{"formula": "NiSnO3", "sg": "R-3", "case": "-2.25% uniaxial strain along [11-20], other dimensions held", "xc": "hybrid DFT (HSE06)", "theoretical band gap [eV]": 3.43}
{"formula": "HfMgN₄Sc₂", "sg": "P2/m, no. 10", "case": "+1% uniaxial strain along [100]", "xc": "DFT-PBEsol", "theoretical band gap [eV]": 0.00}
{"formula": "AsAuS₂", "sg": "Pm, no. 6", "xc": "PBE0", "theoretical band gap [eV]": 1.69}
{"formula": "Cd₄SSe₂Te", "sg": "Cm, no. 8", "xc": "DFT-PBEsol", "theoretical band gap [eV]": 0.38}